Simulation summary

Q: What does PBE give for Ba2VNiO6 (space group P4/mmm)?
A: The D(E) averaged from about 0.2 eV below to about 0.2 eV above EF is 0.525 states/eV per atom, the spin polarization ratio near the Fermi energy is -74.75 % and the highest spin magnetic moment among all atomic sites is 0.972 μB.

Q: What does AM05 give for Ni1 Pt1 Si2 (space group No. 31)?
A: The D(E) averaged from about 0.2 eV below to about 0.2 eV above EF is 0.251 states/eV per atom.